According to r2SCAN+rVV10, neutral antisite Al on the Nb sublattice (Al$_{Nb}$) in rhombohedral Nb$_2$V$_3$Al (R-3m) (24-atom simulation cell) has an average DOS within approximately ±0.4 eV of the Fermi level of 0.966 states/eV per atom.

According to PBEsol, the neutral C interstitial (C$_{i}$) in orthorhombic La$_3$Cu$_4$P$_4$ (Immm) (33-atom simulation cell) has an average DOS within approximately ±0.4 eV of the Fermi level of 0.354 states/eV per atom.

At the mBEEF level, a neutral native Mg interstitial (Mg$_{i}$) in tetragonal Mg$_{14}$InSn (P4/mmm) (32-atom simulation cell) shows an average DOS within approximately ±0.4 eV of the Fermi level of 0.392 states/eV per atom.

At the LDA level, Ag2NiO2 (R-3m) shows an average DOS within approximately ±0.4 eV of the Fermi level of 0.555 states/eV per atom and a highest spin moment of any atom of 0.207 Bohr magnetons.